Calculated properties

At the HSE level, In<sub>2</sub>(CO<sub>3</sub>)<sub>3</sub> (R-3c) shows a calculated bandgap energy of 5.51 eV. According to HSE, Mg<sub>2</sub>SnS<sub>4</sub> (Cmmm) has a calculated bandgap energy of 2.18 eV. Experimentally, Mg2SnS4 (orthorhombic, Pnma) has a band gap of 2.05 eV (approximate). According to HSE, Mg<sub>2</sub>InAsTe<sub>2</sub> (P6<sub>3</sub>mc) has a calculated bandgap energy of 1.99 eV. According to HSE, MgAl<sub>2</sub>SiN<sub>4</sub> (Pc) has a calculated bandgap energy of 5.44 eV. At the r2SCAN+rVV10 level, TlCu<sub>2</sub>PSe<sub>3</sub> (P2<sub>1</sub>3) shows a calculated bandgap energy of 1.32 eV. At the G0W0 with spin-orbit coupling level, Pb2As2O7 (C2/m) shows a calculated bandgap energy of 4.22 eV. At the r²SCAN level, Na2SnSe2S (C2/m) shows a calculated bandgap energy of 1.32 eV. At the HSE level, La<sub>3</sub>TaSe<sub>3</sub>S<sub>4</sub> (P6<sub>3</sub>) shows a calculated bandgap energy of 2.02 eV. At the PBE0 level, LiCaLaWO6 (Pc) shows a calculated bandgap energy of 5.53 eV. According to HSE, Na<sub>2</sub>B<sub>5</sub>C<sub>2</sub>N<sub>3</sub> (C222<sub>1</sub>) has a calculated bandgap energy of 1.90 eV. According to r²SCAN, Zr4In2GaN2 (P3m1) has a calculated bandgap energy of 0.00 eV. At the r²SCAN level, KBe<sub>4</sub>P<sub>3</sub> (R-3m) shows a calculated bandgap energy of 0.99 eV.